Formula & Case & Functional & Remark & Quadrupole coupling C_Q of ¹⁷O [MHz] \\
\hline
low-density a-InGaZnO₄ (ρ = 5.24 g/cm³) & O atom (bonded to 3 In and 1 Zn; 3.80 Å from the defect) at an O vacancy holding one H (charge +1; as H on metal; the missing O was bonded to 2 In and 1 Zn; nearest metals In at 2.0 Å, In at 2.1 Å, Zn at 2.2 Å, Zn at 3.1 Å and Ga at 3.2 Å) & LAK on r2SCAN geometries & such values missed their lab check; a learned potential made the glass & 3.65 \\